Crystal; Symmetry; System; Theory; Remark; Result
ZnBaOTe; P6_3mc; -; r²SCAN; -; average volume per atom 26 Å³ per atom
Ga3AgCa; I-4m2; -; GGA-PBEsol; without LO-TO splitting; highest Γ-point phonon frequency 238 cm-1
NiRbSbF6; P3; -; r2SCAN+rVV10; doubtful: it relaxed to a cell whose proportions differ from the given one's by over 8%; average volume per atom 16 Å³ per atom
Ag3Pt; Pm-3m; +2% [001] uniaxial strain; EAM (force field); -; "E_strained − E_unstrained 1.377 meV/atom; uniaxial stress (+ tensile, − compressive) 1.376 GPa"
Sc2MgGeO6; R3; -; GGA-PBEsol; -; "arithmetic mean of the Voigt and Reuss shear moduli 84.24 GPa; Hill-averaged Young's modulus 216.3 GPa; C11 314.4 GPa; C12 147.4 GPa; C13 93.85 GPa"
Sc6Sb2PS3; C2/m; -; r2SCAN+SOC; -; D(E) averaged from about 0.4 eV below to about 0.4 eV above EF 0.413 states/eV per atom
ScSbO4; P2_1/c; -; r²SCAN; -; "min. optical phonon freq. at Γ (imag. as negative) 122.3 cm-1; mean high-frequency relative permittivity 4.173; n_avg (long-wavelength limit, mean over directions) 2.043"
SnZrPb2O7; C2; -; GGA-PBEsol; without LO-TO splitting; highest Γ-point phonon frequency 657 cm-1